First-principles data

| Formula | Symmetry | System | Functional | Remark | Result |
|---|---|---|---|---|---|
| AuBe5-type ZrCu5 | - | neutral copper vacancy (16-fold site), 24-atom cell, Zr-rich | GGA-PBEsol | - | formation energy 1.7 eV |
| zinc-blende GaAs | F-43m | Pb substituting for Ga, 1 in 16 | PBE+D3(BJ) | doubtful: it includes the strain energy of another functional's geometry | energy of substitution 1.8 eV |
| As1 Ga3 Sb2 | I-4m2, no. 119 | (100) slab, 4.2 Å film | PET-OMat-S+D3(BJ) (machine-learned potential) | - | surface energy per unit area 0.6 J m-2 |
| Sr2Pd2In | P-1 | Ag substituting for In, 1 in 6 | GGA-PBEsol | - | D(E) averaged from about 0.4 eV below to about 0.4 eV above E_F 0.469 states/eV per atom |